1. amorphous Al2SiO5, reaction Al-O + HF → Al-F + H-O of one molecule with one Al-O bond, at one 1.72 Å bond picked for a low transition state, with the attacked Al bonded to 4 O, and the leaving O to 1 Si and 1 Al at an angle of 156° to the bond: PBE0-D3(BJ) on r2SCAN+rVV10 geometries (remark: a learned potential made the glass; the molecule splits at another bond first; the attacked bond doesn't fully break) computed cell bandgap at the Γ point after the reaction 6.04 eV
2. SrTiO3 glass, reaction Sr-O + H2O → Sr-OH + H-O of one molecule with one Sr-O bond, at one 2.63 Å bond chosen for a low-lying TS, where the attacked Sr has 7 O neighbors and the leaving O has 1 Ti and 3 Sr, at 90°, 118° and 145° to the bond: PBE0-D3(BJ) on r2SCAN+rVV10 geometries (remark: a learned potential made the glass; the attacked bond doesn't fully break) computed HOMO–LUMO gap of the transition-state cell at Γ 5.48 eV, computed cell bandgap at the Γ point after the reaction 5.49 eV
3. P-doped silica glass (PSG, atomic P/Si = 1/8, Si32P4O74 supercell), reaction Si-O + NH3 → Si-NH2 + H-O of one molecule with one Si-O bond, at a typical Si–O–Si linkage of 161°, breaking bond 1.6 Å, target Si bonded to 4 O, leaving O to 2 Si: r2SCAN+rVV10 (remark: the glass is a bond-switching model; the attacked bond doesn't fully break) computed HOMO–LUMO gap of the transition-state cell at Γ 5.21 eV, computed cell bandgap at the Γ point after the reaction 5.89 eV
4. AlN glass, reaction Al-N + H2O → Al-OH + H-N of one molecule with one Al-N bond, a single typical 1.87 Å bond between the attacked Al (bound to 4 N) and the leaving N (bound to 3 Al, angles to the bond 110° and 114°): PBE0-D3(BJ) on r2SCAN+rVV10 geometries (remark: a learned potential made the glass; the molecule falls apart with no barrier; the attacked bond doesn't fully break) computed cell bandgap at the Γ point after the reaction 4.54 eV